Simulation summary

1. ordered Ge0.5Si0.5O2 in C2221, neutral silicon vacancy, 24-atom cell: PBE mean outward NN displacement Δr around the defect -0.242 Å, maximum change in position of a host atom 0.542 Å
2. CaCoAuAl9 in P-6m2, neutral Co-on-Al antisite (10-fold site), 24-atom cell: PBEsol mean outward NN displacement Δr around the defect -0.167 Å, maximum change in position of a host atom 0.430 Å
3. ordered Ba0.75Ca0.25H2 in Pm-3m, neutral hydrogen vacancy, 48-atom cell: PBE mean outward NN displacement Δr around the defect -0.046 Å, maximum change in position of a host atom 0.296 Å
4. beta-silicon nitride, neutral nitrogen vacancy (site 1 of 2), 28-atom cell: PBEsol mean outward NN displacement Δr around the defect -0.092 Å, maximum change in position of a host atom 0.094 Å
5. hexagonal lanthanum oxide, neutral oxygen vacancy (6-fold site), under +1.5% of biaxial strain in the (0001) plane, 30-atom cell: PBEsol mean outward NN displacement Δr around the defect 0.071 Å, maximum change in position of a host atom 0.071 Å
6. BaTaO3 in Pm-3m, neutral Ta vacancy, 35-atom cell: PBEsol mean outward NN displacement Δr around the defect 0.188 Å, maximum change in position of a host atom 0.244 Å
7. ordered W0.5Mo0.5S1.25Se0.75 in P3m1, neutral sulfur vacancy (site 5 of 5), 36-atom cell: r2SCAN+D3(BJ) mean outward NN displacement Δr around the defect -0.030 Å, maximum change in position of a host atom 0.044 Å
8. VTiO4 in P1, neutral vanadium vacancy, 36-atom cell: PBEsol mean outward NN displacement Δr around the defect 0.157 Å, maximum change in position of a host atom 0.351 Å